DFT results

Calculations on a neutral As vacancy (site 1 of 2) in Al2AsSb (space group Cm) (32-atom cell) with DFT-PBE (remark: doubtful) yield a total magnetization of the cell of 0.333 μ_B and a highest spin moment of any atom of 0.020 μ_B.
Calculations on a N_O center (site 3 of 5) in TiO2 (titanium dioxide) (space group C2, No. 5) (1 in every 16 substituted) with LDA+U yield a total magnetization of the cell of 1 μ_B and a highest spin moment of any atom of 0.820 μ_B.
Calculations on a neutral W vacancy (next to 3 Se and 3 Te) in W2SeTe3 (space group P3m1) (24-atom cell) with LAK (remark: doubtful: the moment doesn't fit the electron count, so bands are partly filled on this k-mesh) yield a total magnetization of the cell of 1.507 μ_B and a highest spin moment of any atom of 0.369 μ_B.
With DFT-r2SCAN, we obtain for a Cr_Mn center in H4MnO2Cl2 (space group C2/m, No. 12) (1 in every 4 substituted) (remark: not the ground state) a total magnetization of the cell of 19 μ_B and a highest spin moment of any atom of 4.131 μ_B.
Calculations on a Ga_Si center (site 5 of 5) in PbGeSi14 (space group P-42m, No. 111) (1 in every 28 substituted) with DFT-PBEsol (remark: doubtful) yield a total magnetization of the cell of 0.002 μ_B and a highest spin moment of any atom of 0.000 μ_B.
Calculations on a Nb_Ti^{0} center in intermetallic TiNbCo4 (space group F-43m, No. 216) (24-atom supercell) with DFT-PBEsol (remark: doubtful) yield a total magnetization of the cell of 5.466 μ_B.
With DFT-PBEsol, we obtain for a Ta_Zr center (site 1 of 2) in Zr2GeSiO8 (space group I-4, No. 82) (1 in every 8 substituted) a total magnetization of the cell of 0.998 μ_B and a highest spin moment of any atom of 0.605 μ_B.
With DFT-PBE, we obtain for a V_Al^{0} center in indium aluminum phosphide (In3AlP4) (space group Pmm2, No. 25) (32-atom supercell) (remark: doubtful: the moment doesn't fit the electron count, so bands are partly filled on this k-mesh) a total magnetization of the cell of 1.889 μ_B and a highest spin moment of any atom of 0.194 μ_B.
With DFT-PBE, we obtain for a N_O center (site 2 of 2) in scandium gallium aluminum oxide (ScGa2AlO6) (space group R3, No. 146) (N doping level: 16.7%) a total magnetization of the cell of 1 μ_B and a highest spin moment of any atom of 0.557 μ_B.
With DFT-PBE, we obtain for a N_O center (next to 4 Zn) in magnesium cadmium zinc oxide (MgCdZn2O4) (space group P3m1, No. 156) (1 in every 16 substituted) a total magnetization of the cell of 0.935 μ_B and a highest spin moment of any atom of 0.329 μ_B.
Calculations on As substituting for Te (site 2 of 3) in W4Se5Te3 (space group P3m1) (1 in 9) with vdW-DF-cx (remark: doubtful) yield a total magnetization of the cell of 0.001 μ_B and a highest spin moment of any atom of 0.000 μ_B.
Calculations on a N_O center (next to 2 Hf and 1 Sn) in hafnium tin oxide (HfSnO4) (space group I41md, No. 109) (N doping level: 12.5%) with r2SCAN+rVV10 yield a total magnetization of the cell of 1 μ_B and a highest spin moment of any atom of 0.580 μ_B.